DFT results

## Si(001)/Si4O5N2 interface, Si dangling bond (backed by three Si, a model of the Pb1 centre) with Sb in place of the Si near the interface, depth in Si = 1.1 Å, relative to interface 2
HSE06 hybrid DFT results
remark: one site in one model
net spin moment, q = +2: 0.00 μ_B
shortest interatomic distance from the Sb atom to a bonded neighbour, O, charge state +2: 2.313 Å
IAO charge on the antimony atom (q = +2): 0.55 e

## V_O–N pair near the Al2O3/In0.5Ga0.5As(110) heterointerface, 0.3 Å deep in amorphous Al2O3, taking interface 1, its contact with the top (110) face of In0.5Ga0.5As, as the origin
HSE06 hybrid DFT results
remark: one site in one model
net spin moment, q = +1: 0.00 μ_B
shortest interatomic distance from the N atom to a bonded neighbour, Al, charge state +1: 1.771 Å
IAO charge on the nitrogen atom (q = +1): -1.06 e

## O vacancy near the interface of Al2O3/SiO2 on the Si(001) substrate, bottom Si(001)/a-SiO2 interface #4, 1.4 Å into the a-SiO2, site bonded to 2 Si
HSE06 hybrid DFT results
remark: one site in one model
net spin moment, q = 0: 0.00 μ_B
d_min(Si–Si) across the vacancy, q = 0: 2.73 Å